{"formula": "calcite-type ZnCO3", "xc": "the Bethe-Salpeter equation for an X-ray absorption spectrum (on r2SCAN's bands)", "Bethe–Salpeter C 1s photoabsorption cross section at the lowest-energy peak [Mb]": 8.80}
{"formula": "RbCOF3", "sg": "#14", "xc": "the Bethe-Salpeter equation for an X-ray absorption spectrum (on r2SCAN's bands)", "Bethe–Salpeter C 1s photoabsorption cross section at the lowest-energy peak [Mb]": 21.1}